Computed values

According to PET-OMAD-S (machine-learned potential), a 2D sheet of AlGa5Te3Se3 (remark: doubtful: the cell and its end members may not have kept one structure) has a mixing energy relative to isostructural Al2TeSe and Ga2TeSe sheets of 7.006 meV/atom. According to PET-OMAD-S (machine-learned potential), a 2D sheet of ordered Al0.5Ga0.5Te0.5Se0.5 has a mixing energy relative to isostructural Al2TeSe and Ga2TeSe sheets of -14.74 meV/atom. At the PBEsol+D3(BJ) level, a 2D sheet of Al4Ga2Te3Se3 (remark: doubtful: the cell and its end members may not have kept one structure) shows a mixing energy relative to isostructural Al2TeSe and Ga2TeSe sheets of -7.437 meV/atom.